Calculated properties

PBEsol gives substitutional Cu on the Ni sublattice at the Σ5 (210)/[001] STGB in fluorite NiSi<sub>2</sub> (one solute atom per 1.30 nm²) (remark: not checked against measurements; the fracture surfaces are metastable; the cut leaves faces that lie above the crystal's plain ones) a change in Griffith work of interfacial separation per solute atom (Rice-Wang, negative if embrittling), solute at the energetically preferred site on either fracture surface of -0.59 eV.

RPBE predicts that Rh at a Σ3(110) twist GB in bcc Mo (one solute atom per 0.84 nm²) (remark: only its sign in r2SCAN was checked against measurements) has a Rice-Wang strengthening energy per solute atom (positive = strengthening, negative = embrittling), solute left at its as-cleaved site of -0.44 eV.

r2SCAN predicts that germanium at the coincidence-lattice interface of copper (111) with the titanium-terminated (111) face of TiN (one solute atom per 0.66 nm², matched at 4:3 surface cells, rotated by 30°, TiN strained by -2.4% and -2.4%) (remark: this method missed its lab check; an idealized interface, with no sites tried inside the TiN; the conductor would break within itself first) has a free-surface minus interface segregation energy per solute atom (Rice-Wang, negative = embrittling), with the solute on the Cu fracture surface of -0.26 eV and a work of separation with solute minus that without, per area (solute on the Cu side of the fracture) of -0.06 J m⁻².

r2SCAN predicts that W impurity at the fcc-Cu Σ13(431)[-111] STGB (one solute atom per 0.98 nm²) (remark: only its sign was checked against measurements) has a Rice-Wang strengthening energy per solute atom (positive = strengthening, negative = embrittling), solute left at its as-cleaved site of 0.99 eV and a change in ideal work of separation per area, solute remaining where cleavage leaves it of 0.16 J m⁻².

PBEsol predicts that Ru replacing Si at the bcc Ta(110)/C54 TiSi<sub>2</sub>(001) coincidence interface (one solute atom per 1.18 nm², matched at 6:15 surface cells, rotated by 10.7°, Ta strained by 1.6% and 0.2%, with a the shortest axis and c the longest) (remark: the same calculation in r2SCAN missed its lab check; an idealized interface, with no sites tried inside the Ta; the conductor would break within itself first) has a ΔW<sub>sep</sub> per solute atom (Rice-Wang), solute on the TiSi<sub>2</sub> fracture surface, negative for embrittlement of 0.26 eV.

r2SCAN predicts that Cl substituting for N at the Σ5 (210)[001] symmetric tilt boundary in rocksalt TiN (one solute atom per 0.80 nm²) (remark: not checked against measurements; may not be fully relaxed) has a Rice-Wang strengthening energy per solute atom (positive = strengthening, negative = embrittling), solute left at its as-cleaved site of -1.48 eV, a change in ideal work of separation per area, solute remaining where cleavage leaves it of -0.30 J m⁻² and a segregation energy at the free surface without solute redistribution after cleavage, zero at a substitutional site in bulk TiN (negative = segregates) of -4.19 eV.

PBEsol gives W substituting for Al at the coincidence interface of Al-terminated θ-CuAl2(001) with Ti(0001) (one solute atom per 1.08 nm², matched at 3:15 surface cells, rotated by 15°, Ti strained by 0.1% and -3.6%) (remark: the same calculation in r2SCAN missed its lab check; an idealized interface, with no sites tried inside the Ti; the partner has distorted; the interface was relaxed in a higher electronic state; the conductor would break within itself first; the fracture surfaces are metastable) a ΔW<sub>sep</sub> per solute atom (Rice-Wang), solute on the CuAl<sub>2</sub> fracture surface, negative for embrittlement of 0.98 eV.

PBEsol gives B at the Mo(110)/TiN(001) coincidence interface (one solute atom per 0.84 nm², matched at 12:10 surface cells, rotated by 26.2°, TiN strained by -1.9% and -4.1%) (remark: the same calculation in r2SCAN missed its lab check; an idealized interface, with no sites tried inside the TiN; the fracture surfaces are metastable) a ΔW<sub>sep</sub> per solute atom (Rice-Wang), solute on the TiN fracture surface, negative for embrittlement of 4.34 eV.

r2SCAN predicts that Cu impurity at the coincidence interface of (111)-oriented Ir and (0001)-oriented Ti (one solute atom per 1.02 nm², matched at 16:13 surface cells, rotated by 13.9°, Ti strained by 2.7% and 2.7%) (remark: this method missed its lab check; an idealized interface, with no sites tried inside the Ti; the interface's composition is only metastable; a lower structure may exist; the conductor would break within itself first) has a free-surface minus interface segregation energy per solute atom (Rice-Wang, negative = embrittling), with the solute on the Ti fracture surface of 0.31 eV and a work of separation with solute minus that without, per area (solute on the Ti side of the fracture) of 0.05 J m⁻².

r2SCAN gives Ta solute at the Σ9(114)[1-10] STGB in fcc Rh (one solute atom per 1.23 nm²) (remark: only its sign was checked against measurements; the host has moments that may be an artifact; the fracture surfaces are metastable) a change in Griffith work of interfacial separation per solute atom (Rice-Wang, negative if embrittling), solute at the energetically preferred site on either fracture surface of -0.19 eV and a ΔW<sub>sep</sub> (solute at its lowest-energy fracture-surface site) of -0.02 J m⁻².

RPBE predicts that Si at the Σ13 (510)[001] symmetric tilt grain boundary in fcc Al (one solute atom per 1.22 nm²) (remark: only its sign in r2SCAN was checked against measurements) has a change in Griffith work of interfacial separation per solute atom (Rice-Wang, negative if embrittling), solute at the energetically preferred site on either fracture surface of -0.08 eV.

r2SCAN predicts that Cl replacing Mo at the coincidence heterointerface of the tetragonal polymorph of MoSi<sub>2</sub>, (110) face, and the N-terminated (0001) face of WC-prototype TaN (one solute atom per 0.71 nm², matched at 4:9 surface cells, rotated by 0.1°, TaN strained by 2.8% and 2.5%) (remark: this method missed its lab check; an idealized interface, with no sites tried inside the TaN; may depend strongly on the coverage; the fracture surfaces are metastable; the host has moments that may be an artifact) has a ΔW<sub>sep</sub> per solute atom (Rice-Wang), solute on the TaN fracture surface, negative for embrittlement of -6.12 eV and an areal change in work of separation caused by the solute (negative if embrittling), solute on the TaN fracture surface of -1.38 J m⁻².

r2SCAN predicts that Zn substituting for Al at the Σ5 (310)[001] symmetric tilt grain boundary in CsCl-type RhAl (one solute atom per 0.84 nm²) (remark: not checked against measurements) has a change in Griffith work of interfacial separation per solute atom (Rice-Wang, negative if embrittling), solute at the energetically preferred site on either fracture surface of -0.03 eV, a ΔW<sub>sep</sub> (solute at its lowest-energy fracture-surface site) of -0.01 J m⁻² and a fracture-surface segregation energy, lowest over the sites of both surfaces, relative to substitutional solute in bulk RhAl (negative = attractive) of -0.14 eV.

RPBE predicts that interstitial N at the (101) twin boundary in MnP-type NiSi (one solute atom per 1.01 nm²) (remark: not checked against measurements; the fracture surfaces are metastable) has a change in Griffith work of interfacial separation per solute atom (Rice-Wang, negative if embrittling), solute at the energetically preferred site on either fracture surface of -0.76 eV.

PBEsol gives nickel at the coincidence-lattice interface of iridium (111) with the tantalum-terminated (0001) face of WC-type TaN (one solute atom per 1.02 nm², matched at 16:13 surface cells, rotated by 13.9°, TaN strained by 2.7% and 2.7%) (remark: the same calculation in r2SCAN missed its lab check; an idealized interface, with no sites tried inside the TaN; the conductor would break within itself first) a free-surface minus interface segregation energy per solute atom (Rice-Wang, negative = embrittling), with the solute on the Ir fracture surface of 0.19 eV.

RPBE predicts that interfacial Ag at coincident Ru(0001)/TaN(0001) (WC type, N-terminated) (one solute atom per 1.01 nm², matched at 16:13 surface cells, rotated by 13.9°, TaN strained by 2.2% and 2.2%) (remark: the same calculation in r2SCAN missed its lab check; an idealized interface, with no sites tried inside the TaN; the fracture surfaces are metastable) has a free-surface minus interface segregation energy per solute atom (Rice-Wang, negative = embrittling), with the solute on the Ru fracture surface of -1.18 eV.

RPBE predicts that Ni substituting for Sc at the Σ5 (310)[001] symmetric tilt grain boundary in L12 Al3Sc (one solute atom per 1.06 nm²) (remark: not checked against measurements) has a change in Griffith work of interfacial separation per solute atom (Rice-Wang, negative if embrittling), solute at the energetically preferred site on either fracture surface of -0.24 eV.